Calculated properties

Al6Re in Cmcm, No. 63, (100) top surface, current along [010], single crystal with fully diffuse surfaces | r2SCAN + a Boltzmann size-effect model (remark: not checked against measurements; its bulk resistivity comes from a calculation that missed its lab check) | thin-film resistivity at 295 K and 5 nm thickness: 62.3 uOhm cm | thin-film resistivity at 295 K and 10 nm thickness: 50.8 uOhm cm | thin-film resistivity at 295 K and 20 nm thickness: 45.0 uOhm cm
Ni3Sb in Pmmn, No. 59, (001) top surface, current along [100], single crystal with fully diffuse surfaces, with the a axis shorter than b | r2SCAN + a Boltzmann size-effect model (remark: not checked against measurements; its bulk resistivity comes from a calculation that missed its lab check) | thin-film resistivity at 295 K and 5 nm thickness: 14.4 uOhm cm | thin-film resistivity at 295 K and 10 nm thickness: 11.6 uOhm cm | thin-film resistivity at 295 K and 20 nm thickness: 10.1 uOhm cm
SrPd5 in P6/mmm, No. 191, (0001) top surface, current along [11-20], single crystal with fully diffuse surfaces | r2SCAN + a Boltzmann size-effect model (remark: not checked against measurements; its bulk resistivity comes from a calculation that missed its lab check) | thin-film resistivity at 295 K and 5 nm thickness: 28.0 uOhm cm | thin-film resistivity at 295 K and 10 nm thickness: 25.2 uOhm cm | thin-film resistivity at 295 K and 20 nm thickness: 23.6 uOhm cm
Nb2B3 in Cmcm, No. 63, (101) top surface, current in that plane and perpendicular to [10-1], single crystal with fully diffuse surfaces | r2SCAN + a Boltzmann size-effect model (remark: not checked against measurements; its bulk resistivity comes from a calculation that missed its lab check) | thin-film resistivity at 295 K and 5 nm thickness: 31.2 uOhm cm | thin-film resistivity at 295 K and 10 nm thickness: 24.0 uOhm cm | thin-film resistivity at 295 K and 20 nm thickness: 20.2 uOhm cm
ε-dititanium nitride, (101) top surface, current along [010], single crystal with fully diffuse surfaces | r2SCAN + a Boltzmann size-effect model (remark: not checked against measurements; its bulk resistivity comes from a calculation that missed its lab check) | thin-film resistivity at 295 K and 5 nm thickness: 60.3 uOhm cm | thin-film resistivity at 295 K and 10 nm thickness: 48.7 uOhm cm | thin-film resistivity at 295 K and 20 nm thickness: 42.7 uOhm cm
Li2AgAl in F-43m, No. 216, averaged over orientations, single crystal with fully diffuse surfaces | r2SCAN + a Boltzmann size-effect model (remark: not checked against measurements; its bulk resistivity comes from a calculation that missed its lab check) | thin-film resistivity at 295 K and 5 nm thickness: 14.7 uOhm cm | thin-film resistivity at 295 K and 10 nm thickness: 10.8 uOhm cm | thin-film resistivity at 295 K and 20 nm thickness: 8.68 uOhm cm | thin-film resistivity at 295 K and 50 nm thickness: 7.38 uOhm cm
Ta3B2 in P4/mbm, No. 127, averaged over orientations, single crystal with fully diffuse surfaces | r2SCAN + a Boltzmann size-effect model (remark: not checked against measurements; its bulk resistivity comes from a calculation that missed its lab check) | thin-film resistivity at 295 K and 5 nm thickness: 24.2 uOhm cm | thin-film resistivity at 295 K and 10 nm thickness: 17.2 uOhm cm | thin-film resistivity at 295 K and 20 nm thickness: 13.4 uOhm cm | thin-film resistivity at 295 K and 50 nm thickness: 11.0 uOhm cm
orthorhombic copper germanide, averaged over orientations, single crystal with fully diffuse surfaces, with the a axis shorter than b | r2SCAN + a Boltzmann size-effect model (remark: not checked against measurements; its bulk resistivity comes from a calculation that missed its lab check) | thin-film resistivity at 295 K and 5 nm thickness: 16.6 uOhm cm | thin-film resistivity at 295 K and 10 nm thickness: 12.3 uOhm cm | thin-film resistivity at 295 K and 20 nm thickness: 9.90 uOhm cm | thin-film resistivity at 295 K and 50 nm thickness: 8.46 uOhm cm
YPd2Si2 in I4/mmm, No. 139, averaged over orientations, single crystal with fully diffuse surfaces | r2SCAN + a Boltzmann size-effect model (remark: not checked against measurements; its bulk resistivity comes from a calculation that missed its lab check) | thin-film resistivity at 295 K and 5 nm thickness: 29.4 uOhm cm | thin-film resistivity at 295 K and 10 nm thickness: 23.1 uOhm cm | thin-film resistivity at 295 K and 20 nm thickness: 19.7 uOhm cm | thin-film resistivity at 295 K and 50 nm thickness: 17.8 uOhm cm
ScNi in Pm-3m, No. 221, (110) top surface, current in that plane and perpendicular to [001], single crystal with fully diffuse surfaces | r2SCAN + a Boltzmann size-effect model (remark: not checked against measurements; its bulk resistivity comes from a calculation that missed its lab check) | thin-film resistivity at 295 K and 5 nm thickness: 18.8 uOhm cm | thin-film resistivity at 295 K and 10 nm thickness: 13.4 uOhm cm | thin-film resistivity at 295 K and 20 nm thickness: 10.6 uOhm cm
D022 Al3Hf, (100) top surface, current along [010], single crystal with fully diffuse surfaces, D022 structure | r2SCAN + a Boltzmann size-effect model (remark: not checked against measurements; its bulk resistivity comes from a calculation that missed its lab check) | thin-film resistivity at 295 K and 5 nm thickness: 29.9 uOhm cm | thin-film resistivity at 295 K and 10 nm thickness: 20.2 uOhm cm | thin-film resistivity at 295 K and 20 nm thickness: 14.6 uOhm cm
CaNi2Si in P63/mmc, No. 194, averaged over orientations, single crystal with fully diffuse surfaces | r2SCAN + a Boltzmann size-effect model (remark: not checked against measurements; its bulk resistivity comes from a calculation that missed its lab check) | thin-film resistivity at 295 K and 5 nm thickness: 38.5 uOhm cm | thin-film resistivity at 295 K and 10 nm thickness: 28.8 uOhm cm | thin-film resistivity at 295 K and 20 nm thickness: 23.7 uOhm cm | thin-film resistivity at 295 K and 50 nm thickness: 20.7 uOhm cm
SrAg2Si2 in I4/mmm, No. 139, (100) top surface, current in that plane and perpendicular to [010], single crystal with fully diffuse surfaces | r2SCAN + a Boltzmann size-effect model (remark: not checked against measurements; its bulk resistivity comes from a calculation that missed its lab check) | thin-film resistivity at 295 K and 5 nm thickness: 17.5 uOhm cm | thin-film resistivity at 295 K and 10 nm thickness: 12.8 uOhm cm | thin-film resistivity at 295 K and 20 nm thickness: 10.2 uOhm cm
NbAu2 in P6/mmm, No. 191, (10-11) top surface, current along [-12-10], single crystal with fully diffuse surfaces | PBEsol + a Boltzmann size-effect model (remark: not checked against measurements; its bulk resistivity comes from a calculation that missed its lab check; the phonons aren't converged; the lattice has imaginary phonons at 295 K in one or more functionals) | thin-film resistivity at 295 K and 5 nm thickness: 50.3 uOhm cm | thin-film resistivity at 295 K and 10 nm thickness: 37.8 uOhm cm | thin-film resistivity at 295 K and 20 nm thickness: 30.9 uOhm cm
LaPd2Si2 in I4/mmm, No. 139, (111) top surface, current in that plane and perpendicular to [1-10], single crystal with fully diffuse surfaces | r2SCAN + a Boltzmann size-effect model (remark: not checked against measurements; its bulk resistivity comes from a calculation that missed its lab check) | thin-film resistivity at 295 K and 5 nm thickness: 18.9 uOhm cm | thin-film resistivity at 295 K and 10 nm thickness: 15.3 uOhm cm | thin-film resistivity at 295 K and 20 nm thickness: 13.5 uOhm cm
Heusler ScCu2In in Fm-3m, No. 225, averaged over orientations, single crystal with fully diffuse surfaces | PBEsol + a Boltzmann size-effect model (remark: not checked against measurements; its bulk resistivity comes from a calculation that missed its lab check) | thin-film resistivity at 295 K and 5 nm thickness: 27.3 uOhm cm | thin-film resistivity at 295 K and 10 nm thickness: 20.7 uOhm cm | thin-film resistivity at 295 K and 20 nm thickness: 17.3 uOhm cm | thin-film resistivity at 295 K and 50 nm thickness: 15.2 uOhm cm